Computed values

Task: estimate the rev-vdW-DF2 result for an adlayer of Al(CH3) on Al-terminated D023-ZrAl3(110) (1.47 nm² cell).
Answer: surface work function at 0.7 adsorbates/nm² 4.16 eV, average Bader charge per adsorbate at a coverage of 0.7 nm⁻² 0.16 e, surface work function at 4.1 adsorbates/nm² 4.37 eV, average Bader charge per adsorbate at a coverage of 4.1 nm⁻² 0.06 e, surface work function at 5.4 adsorbates/nm² 4.31 eV and average Bader charge per adsorbate at a coverage of 5.4 nm⁻² 0.01 e

Q: What does harmonic transition-state theory on r2SCAN+rVV10//rev-vdW-DF2 give for conversion of surface-bound cyclo[C(CH2O)CHCHCHCH] to cyclo[C(CHO)CHCHCHCH] by O adatoms, with OH* as co-product, on Rh(100) (remark: the same calculation in rev-vdW-DF2 missed its lab check on barriers)?
A: The 200 °C forward rate constant per site at unit coverages, log10(k/s⁻¹) is -0.6, the 300 °C forward rate constant per site at unit coverages, log10(k/s⁻¹) is 1.7, the 400 °C forward rate constant per site at unit coverages, log10(k/s⁻¹) is 3.4 and the log10 of the reverse rate coefficient in s⁻¹ per surface site at 300 °C, for unit coverages of the reacting species is -0.9.

Task: estimate the transition-state theory on r2SCAN+rVV10 result for an isolated V adatom on the 4H SiC(0001) surface in which each top Si atom carries a single H (remark: this method missed its lab check on barriers; only a scale, as the barrier is under 3 kT).
Answer: single-path hopping rate in the most favourable direction at 400 °C 5.2e+11 s⁻¹

Q: What does DD-r2SCAN give for a defect pair of a S dopant on an O site and a Zr dopant on a Si site in quartz (silica) in P3221, No. 154 (spin magnetic moments of 1 and 0 μB in charge states +3 and +2, respectively, metastable in charge state +2) (remark: it has rearranged away from the named sites; an unsure charge correction)?
A: The (2+/3+) thermodynamic transition level above the valence band edge is 2.76 eV and the (2+/3+) thermodynamic transition level below the conduction band edge is 7.82 eV.

Q: What does r2SCAN-D4/SMD//B3LYP-D4 give for the aqueous reaction of water with the SiO2 model cluster SiF3-OSi(OH)3 that breaks the Si–O bond (no explicit water beyond the model, etchant concentration 1 mol·L⁻¹, associative mechanism) (remark: this method missed its lab check)?
A: The overall free-energy barrier ΔG‡ (25 °C, largest climb from the reactants or any earlier minimum) is 107.3 kJ mol⁻¹ and the log10 of the per-bond transition state theory rate in s⁻¹ at 25 °C in pure H2O is -6.0.

Task: estimate the HSE06 ΔSCF on r2SCAN geometries result for a defect pair of a Nb dopant on a Mo site and an O dopant on a S site in molybdenite (molybdenum disulfide) in P63/mmc, No. 194 (2H polytype, at the measured lattice, charge -1, atom: O with 2 Mo at 2.07 Å and 1 Nb at 2.08 Å, part of the defect) (remark: such values missed their lab check).
Answer: O 1s BE shift referenced to the oxygen-on-sulfur defect with charge 0 -0.60 eV

Task: estimate the r2SCAN on r2SCAN+rVV10 geometries result for an M-phase (P21/c) ZrO2 (-111) film with 6 layers of metal ions and vacuum on both sides (bare slab, 2 Dy_Zr + 1 V_O per 44 Å² cell, Dy in the topmost cation layer) (remark: the same calculation in r2SCAN+rVV10 missed its lab check).
Answer: energy change on moving Dy from the film's middle to the site, negative if favorable -0.960 eV per Dy

Task: estimate the HSE06 result for a defect pair of C at a substitutional site and S at a substitutional site in germanium-I (at the measured lattice, charge +1, spin 1/2, about C3v symmetry, nucleus: Ge with 4 Ge at 2.44 to 2.50 Å, 3.9 Å from the atom with the most spin, mean of 6 alike) (remark: the isotropic part lacks core polarization).
Answer: ⁷³Ge Fermi contact hyperfine interaction -4.41 MHz and uniaxial part (A∥ − A_iso)/2 of the Ge-73 hyperfine tensor -0.46 MHz

Task: estimate the HSE06-D3(BJ)//r2SCAN+rVV10 result for the ligand transfer O* + POCl3 → O-POCl2* + Cl*, which hands Cl to a top Mo atom (originally bonded to 6 O) on α-MoO3 (010), clean surface (1.29 nm^2 surface supercell) (remark: not checked against measurements; the slab may be too thin).
Answer: E_a from the adsorbed state 2.37 eV, energy of the TS referenced to the separated reactants 1.82 eV, reverse activation energy 1.64 eV and E_a,overall (largest rise from any state to a later one) 2.37 eV

Q: What does ωB97X-D3(BJ) give for the gas-phase oxidative addition Rh(hfac)(CO)2 + CH3CH2I → Rh(C2H5)(hfac)I(CO)2 (hfac: hexafluoroacetylacetonate)?
A: The q(Rh) (Hirshfeld, product) is 0.40 e.

Task: estimate the HSE06 on r2SCAN geometries result for an In atom (bonded to 5 O and 1 H; to 5 O without the defect; 2.26 Å from the defect) at interstitial H (charge -1; as H on metal; nearest metals Zn at 1.6 Å, In at 2.3 Å, In at 2.6 Å, Zn at 3.7 Å and Ga at 3.7 Å) in amorphous In-Ga-Zn-O (In:Ga:Zn = 3:1:1) (remark: such values missed their lab check, which had only other elements; a learned potential made the glass; usually not the lowest form at this charge; includes a lasting rearrangement of the glass).
Answer: ¹¹⁵In quadrupole coupling C_Q (eQV_zz/h) -321 MHz

Task: estimate the DD-PBE0 on HSE06 geometries result for a defect pair of a Sc dopant on a Mg site and a vacancy on the Mg sublattice in periclase (magnesium oxide) (charge +2, spin 3/2, about C2v symmetry, nucleus: Sc with 6 O at 2.05 to 2.17 Å, part of the defect, 3.57 Å from the atom with the most spin) (remark: not checked against measurements).
Answer: C_Q(⁴⁵Sc) 6.77 MHz

Task: estimate the HSE06 on r2SCAN geometries result for an O atom (bonded to 3 Ga; 2.47 Å from the defect) at interstitial H (charge -1; as a hydroxyl; nearest metals Ga at 2.4 Å, Ga at 2.4 Å, Ga at 2.6 Å, Ga at 2.6 Å and Ga at 2.6 Å) in amorphous form of Ga2O3 (remark: such values missed their lab check; a learned potential made the glass; metals trap two of the electrons; includes a lasting rearrangement of the glass).
Answer: NQCC C_Q for ¹⁷O 6.57 MHz

Q: What does DD-PBE0 on HSE06 geometries give for a defect pair of a Ti dopant on a Hf site and an Y dopant on a Hf site in HZO (HfZrO4) in Pc, No. 7 (polar orthorhombic phase, Hf and Zr in alternate (001) planes, charge 0, spin 1/2, about C1 symmetry, nucleus: Zr with 7 O at 2.03 to 2.25 Å, 3.18 Å from the atom with the most spin) (remark: hardly checked against measurements for such a metal; a lower, rearranged state exists; the isotropic part lacks core polarization)?
A: The ⁹¹Zr anisotropic hyperfine coupling constant b (A∥ = a + 2b) is -0.33 MHz.

Q: What does rev-vdW-DF2 give for solid Fe(C14H8F6) (C14H8F6 has SMILES FC1(F)C(F)(F)C(F)([c-]2cccc2)C1(F)[c-]1cccc1) (P21/c molecular crystal with 4 formula units in the primitive unit cell)?
A: The average Fe–C bond length is 2.024 Å, the intermolecular d_min(F···H) is 2.39 Å, the intermolecular d_min(F···C) is 3.11 Å, the intermolecular d_min(C···H) is 2.85 Å and the intermolecular d_min(Fe···C) is 4.15 Å.

Task: estimate the ωB97X-D3(BJ) result for gaseous Sc(iPr)Cl2 (name: dichloro(isopropyl)scandium).
Answer: zero-point energy correction 2.567 eV

Task: estimate the optB88-vdW//rev-vdW-DF2 result for the Co(CH2CHCH2)(CO)3* → Co(CO)3* + CH2CHCH2* step on a mixed Co/Si-terminated CoSi(100) slab carrying 2.6 co-adsorbed N(CH3)2 per nm² (cell cross-section 1.56 nm^2) (remark: the same calculation in rev-vdW-DF2 missed its lab check on clean surfaces' barriers; an adsorbed state may be short-lived; the path may rise further; only an estimate, as no saddle converged; further bonds break past the saddle).
Answer: activation energy from the adsorbed reactant 0.49 eV

Task: estimate the r2SCAN result for polar orthorhombic (Pca21) HfO2 with Mg on 6.25% of the cation sites and compensating vacancies on 3.12% of the O sites (Hf30Mg2O62 SQS (one configuration), (001) film strained biaxially by -2%, collective polarization reversal with role reversal of polar and spacer layers) (remark: the same calculation in r2SCAN+rVV10 missed its lab check; real films switch at far lower fields).
Answer: intrinsic coercive field from max. dE/dP along the path, forward switching 13.2 MV/cm and backward intrinsic coercive field (maximum-slope estimate from the switching path) 7.6 MV/cm

Task: estimate the PBEsol on HSE06 geometries result for Zr on Y's site next to a vacancy of Y in cubic Y2O3 in Ia-3 (charge -1, spin 1/2, on the Y site with 6 O at a mean 2.28 Å and the Y site with 6 O at a mean 2.28 Å, about C1 symmetry, nucleus: Zr with 6 O at 1.98 to 2.28 Å, part of the defect, 5.71 Å from the atom with the most spin) (remark: this charge is never the stable one; the isotropic part lacks core polarization).
Answer: ⁹¹Zr anisotropic hyperfine coupling constant b (A∥ = a + 2b) -0.03 MHz

Q: What does HSE06 give for Nb on Ga's site in zinc-blende GaP in F-43m (in its lowest form at each charge) (remark: the spin is unsure; not checked against measurements)?
A: The (-/0) thermodynamic transition level above the valence band edge is 2.14 eV, the d(E_T − E_V)/dp, 0/-1 level is -8 meV/GPa and the pressure coefficient of the energy separation from the (0/-1) level up to the CBM is -12 meV/GPa.

Q: What does ωB97M-V/SMD//B3LYP-D4 give for the third transition state in the aqueous cleavage of the Si-O bond of Si(OSiH3)(OH)F-OSiH3 (a cluster model of SiO2) by HF with HCl (3 further explicit waters, etchant at 1 mol/L, its parts already together, associative path; at this point: Si-O breaks)?
A: The WBI(Si–O_leaving) is 0.23, the intrinsic atomic orbital partial charge on the central silicon atom is 2.00 e and the intrinsic atomic orbital (IAO) charge of the departing oxygen is -0.85 e.

Q: What does r2SCAN give for a free-standing 0.61 nm diameter [2-1-10] nanowire of titanium (Ti) in P63/mmc, No. 194 (5 atoms per period) (remark: partly reconstructed from the ideal cut; magnetic here, unlike the bulk, perhaps spuriously)?
A: The average bond length change upon relaxation from the ideal cut is -3.7 % and the maximum wire width measured from nucleus to nucleus is 4.5 Å.

Task: estimate the HSE06 ΔSCF on r2SCAN geometries result for Mg on Zr's site next to N on O's site in monoclinic ZrO2 in P21/c (charge +3, on the O site with 3 Zr at 2.05 to 2.16 Å, atom: Mg with 6 O at 1.96 to 2.24 Å, part of the defect) (remark: such values missed their lab check, which had only other elements; the frozen core may make Mg's shifts 10 to 20% too large).
Answer: Mg 2p BE shift referenced to the magnesium-on-zirconium defect with charge -2 1.12 eV

Task: estimate the r2SCAN-D4/SMD//B3LYP-D4 result for the aqueous cleavage of the Si-C bond of Si(OH)2-CH2 in the ring Si(OH)2CH2(SiH2CH2) (a cluster model of SiC or SiCO) by OH⁻ (3 additional explicit H₂O, etchant at 1 mol L⁻¹, associative reaction path) (remark: this method missed its lab check).
Answer: overall free-energy barrier ΔG‡ (25 °C, largest climb from the reactants or any earlier minimum) 50.7 kJ mol⁻¹ and log10 of the pseudo-first-order Eyring rate constant per bond in s⁻¹ at 25 °C and 1 mol/L etchant 3.9